O-site vacancy in an amorphous InGaZnO₄ model cooled at 270 K/ps, 168-atom supercell, sample 7 by HSE06 (relaxed in HSE06) (remark: a learned potential made the glass; not checked against measurements; the RPA puts such levels lower in energy; corrected for the glass's own relaxation) → transition level below conduction band (+2/0, between each charge's most stable site) -0.21 eV